orthorhombic CrVO4 (Cmcm)
functional: r2SCAN meta-GGA
net moment: 0.00 μB/atom

samarium orthoantimonate (P2_1/c)
functional: r2SCANh
energy of formation: -2.61 eV/atom

SrPdAl4 (Pmma), (001) surface
functional: r2SCAN meta-GGA
surface energy: 0.76 J/m2

MgAl7 (Fm-3m), wavelength: 555, thickness: 10
functional: r2SCAN, from the optical spectrum
plasma energy of the free electrons: 10.07 eV

LiSrIn4(041) surface (Cmcm)
functional: r2SCAN meta-GGA
surface energy: 0.60 J/m2

Hf2MoPd (Fm-3m)
functional: r2SCAN meta-GGA
energy of formation: -0.41 eV/atom

calcium chromite (Pnma)
functional: r2SCAN meta-GGA
theoretical band gap: 2.75 eV

Zr4TaC4 (I4/m)
functional: r2SCAN+rVV10
density: 7.86 g/cm³
energy above competing phases: 75 meV/atom
cohesive energy: 7.90 eV/atom
states at Fermi level: 0.44 per eV per atom

Fe2Ir (Cmcm)
functional: r2SCAN+DMFT at 600 K with a fixed double counting
daylight transmittance of a metal's 10 nm film by DMFT: 16 %
paramagnet's gap in DMFT's optics: 0.0 eV
weight of the conductivity under 0.5 eV by DMFT, as a share of the bands': 57 %
absorption coefficient at 5000 nm by DMFT: 37.9 per μm
reflectance at 5000 nm by DMFT: 88 %
solar absorptance of a flat surface by DMFT: 28.8 %

Ti4Rh3 (R-3)
functional: r2SCAN meta-GGA
spin polarisation of the current, negative for the minority spin: 0.00 %
lowest plasma frequency of any direction: 2.61 eV
highest plasma frequency of any direction: 3.36 eV
resistivity times mean free path: 15.2 10⁻¹⁶ Ω m²
resistivity times mean free path, along the best axis: 11.8 10⁻¹⁶ Ω m²
resistivity times mean free path, along the worst axis: 17.9 10⁻¹⁶ Ω m²

moganite (SiO2) (C2/c)
functional: r2SCAN meta-GGA
theoretical band gap: 6.59 eV
experiment: SiO2 (amorphous, fused silica): band gap = 9.0 eV (298 K)

AlTi2O5 (Cmcm)
functional: r2SCAN+U
remark: the magnetic order is undecided
largest atomic moment: 0.34 μB
magnetisation: 0.13 T
lead of parallel spins over the best other order: 1 meV per magnetic atom